Calculated properties

## amorphous SiBO$_{x}$N$_{y}$ (Si:B = 76:24, O:N = 50:50)
r²SCAN results
remark: a learned potential made the glass
static dielectric constant: 5.86

## amorphous Si68B22Mg10 oxynitride with 67% N
r²SCAN results
remark: a learned potential made the glass
static dielectric constant: 7.49

## amorphous SiAlBaCaO$_{x}$N$_{y}$ (Si:Al:Ba:Ca = 53:19:18:10, O:N = 82:18)
r²SCAN results
remark: a learned potential made the glass
static dielectric constant: 8.79

## amorphous Si$_{0.06}$Te$_{0.22}$Se$_{0.72}$
r²SCAN results
remark: a learned potential made the glass
static dielectric constant: 12.7

## amorphous B$_{0.7}$Li$_{0.3}$O$_{1.2}$
r²SCAN results
remark: a learned potential made the glass
static dielectric constant: 5.56

## amorphous SiAlO$_{x}$N$_{y}$ (Si:Al = 76:24, O:N = 95:5)
r²SCAN results
remark: a learned potential made the glass
static dielectric constant: 4.61

## amorphous As34Te50Se16
r²SCAN results
remark: a learned potential made the glass
static dielectric constant: 21.4

## amorphous Si$_{0.62}$B$_{0.23}$Na$_{0.15}$O$_{1.66}$
r²SCAN results
remark: a learned potential made the glass
static dielectric constant: 4.54